Computed values

iron silicide (Fe7Si) (I4/mmm, No. 139), (101) slab, terminated by half a plane of Si, with Fe beneath | r2SCAN | mean in-plane tensile surface stress 1.6 N/m
orthorhombic ZnGeN2 (Pna21), (010) surface, ending in N over ZnGe | r2SCAN | outward shift δz of outer N atoms with respect to mid-slab 0.07 Å
zinc telluride (ZnTe) (P63mc, No. 186), F substituting for Te (F(Te)), 2b site (1/3, 2/3, 0.84) | r²SCAN+rVV10 with HSE06 band edges | (+/−) defect level above the top of the valence band 1.21 eV | (+/−) defect level below the bottom of the conduction band 1.11 eV
copper magnesium vanadium oxide (CuMg2V2O8) (P21/c, No. 14), (001) slab, terminated by O (out of VO), with O, V (out of VO) and Mg beneath, from the bulk band edges | r2SCAN | ionization potential (IP) 7.98 eV
calcium zinc oxide (CaZnO2) (Pna21, No. 33), (010) slab, O-terminated, with CaZn, O, O and CaZnO beneath, from the bulk band edges | HSE06 | ionization potential (IP) 5.67 eV
barium bismuth indium sulfide (Ba2BiInS5) (Cmc21, No. 36), Pb substituting for Bi (Pb(Bi)) | r²SCAN+rVV10 with HSE06 band edges | (0/−) defect level above the top of the valence band 0.68 eV | (0/−) defect level below the bottom of the conduction band 1.59 eV
scheelite NbLaO4, H at an interstitial site (H(i)), growth conditions giving the lowest defect formation energy | r²SCAN with HSE06 band edges (remark: further charges may be stable) | defect formation enthalpy with the Fermi energy at midgap 0.99 eV
Nd2CdGe2 (P4/mbm), (201) surface, ending in Ge over Nd | r2SCAN | surface energy σ 1.03 J/m^2
(111) ordered Hf0.875Ti0.125O2 surface (P-1, No. 2), terminated by 4 O, with 4 O and 4 O beneath | r2SCAN | energy of filled surface states above the top of the valence band 0.35 eV | energy of the lowest unoccupied surface state below the CBM 0.11 eV | mean in-plane tensile surface stress 3.3 N/m
CaIr0.25Pt0.75O3 (Cmcm, No. 63), configurationally random alloy | r2SCAN | ΔH_mix -1.7 meV per atom | regular solution parameter Ω -0.044 eV per shared site | net spin magnetic moment per atom 0.00 Bohr magnetons per atom | volumetric mass density 8.23 g cm⁻³ | (V − V_Vegard)/V_Vegard 0.0 %
Ge4Se3S (Pmn21), (110) surface, ending in Se over Ge, from the bulk band edges | r2SCAN | ionization potential (IP) 4.79 eV
Cu2Cd0.1Zn0.9GeTe4 (I-42m, No. 121), configurationally random alloy | r²SCAN+rVV10 | V/N 26.9 A^3/atom
Mn11Pd21 (P4/mmm), dilute Cu solute | r2SCAN (remark: it replaces Pd; with a chemical potential of -0.24 eV for the replaced atom) | solution energy relative to the elemental solute -0.35 eV
Y2BaSi2O7F2 (P-1, No. 2), N substituting for O (N(O)), atomic position 2i: 0.32, 0.07, 0.35 | r²SCAN with HSE06 band edges | number of unpaired electrons in the +1 charge state 0.00 | number of unpaired electrons in the 0 charge state 1 | number of unpaired electrons in the -1 charge state 0.00
BaSb2B4O12 (C2/c), (10-1) surface, ending in half a plane of O over half a plane of O, B, half a plane of O, O, O, half a plane of O and B, from the bulk band edges | r2SCAN | E_vac − E_CBM 3.82 eV
LaPtZn3 (Cmcm), (110) surface, ending in Zn over La | r2SCAN | surface energy σ 1.03 J/m^2
NbN (Fm-3m), dilute Si solute | r2SCAN (remark: it replaces Nb) | E_sol at the solubility limit 1.40 eV | ΔV -4.7 Å³ per solute atom
Cu(SCN)2 (P-1), (001) surface, ending in S over C | r²SCAN+rVV10 | atom-projected moment m of the Cu atoms closest to the surface 0.48 μ_B
ordered InAs0.75P0.25 (P-43m, No. 215), O substituting for As (O(As)), growth conditions giving the lowest defect formation energy | r²SCAN+rVV10 with HSE06 band edges | formation energy at the VBM for charge state +1 1.15 eV | formation energy at the VBM for charge state 0 1.80 eV | formation energy at the VBM for charge state -1 3.04 eV
(10-10) hcp Gd surface (P63/mmc, No. 194), Gd-terminated, with Gd beneath | r2SCAN | outward shift δz of outer Gd atoms with respect to mid-slab -0.13 Å
holmium iridium silicide (HoIr2Si2) (P4/nmm, No. 129), (100) slab, HoIr2Si2-terminated, with HoIr2Si2 beneath | r2SCAN | mean in-plane tensile surface stress 2.4 N/m
cubic TiSrO3, Ti self-interstitial (Ti(i)) | HSE06 (remark: The perfect crystal gains by a distortion that a defect or a carrier set off in the larger supercell, so it is probably unstable at 0 K, and these numbers are for the undistorted form) | (4+/3+) defect level above the top of the valence band 2.53 eV | (4+/3+) defect level below the bottom of the conduction band 0.81 eV
CuAu-ordered InAlAs2 (P-4m2), self-trapped hole | r²SCAN+rVV10 (remark: no self-trapped carrier was found) | EST 0.00 eV
(110) Zn4OS3 surface (P-43m, No. 215), Zn-terminated, with 2 S beneath, from the bulk band edges | r2SCAN | ionization potential (IP) 6.58 eV
hafnium tantalum selenide (HfTaSe4) (P2/m, No. 10) | r²SCAN+rVV10 | Fermi-level density of states g(EF) in the presence of SOC 0.35 per eV per atom
monoclinic HfO2 (P21/c, No. 14), O self-interstitial (O(i)) | r²SCAN with HSE06 band edges | (2+/+) defect level above the top of the valence band 0.60 eV | (2+/+) defect level below the bottom of the conduction band 5.08 eV | (+/0) defect level above the top of the valence band 1.00 eV | (+/0) defect level below the bottom of the conduction band 4.69 eV | (0/2−) defect level above the top of the valence band 2.32 eV | (0/2−) defect level below the bottom of the conduction band 3.36 eV
Ni2GaO4 (Fd-3m), (100) surface, ending in Ni2O4 over Ga | r2SCAN | electron work function 5.61 eV
Mn2CoSn3 intermetallic (Cmmm, No. 65), (010) slab, Sn-terminated, with 2 Mn beneath | r2SCAN | electron work function 4.23 eV
Pt2PdAl intermetallic (Fmmm, No. 69), (111) slab, Pd-terminated, with PtAl beneath | r2SCAN | mean in-plane tensile surface stress 2.4 N/m
magnesium cadmium zinc oxide (Mg2CdZnO4) (I-42m, No. 121), F substituting for O (F(O)), growth conditions giving the lowest defect formation energy | r²SCAN with HSE06 band edges | formation energy at the VBM for charge state +1 -1.77 eV | formation energy at the VBM for charge state 0 1.15 eV
(10-11) 1T-SiTe2 surface, Te-terminated, with Si beneath | r²SCAN+rVV10 | electron work function 5.30 eV
HgCdO2 (R-3m), (01-12) surface, ending in O over HgCd | r2SCAN | energy of filled surface states above the top of the valence band 0.29 eV | mean in-plane tensile surface stress 0.3 N/m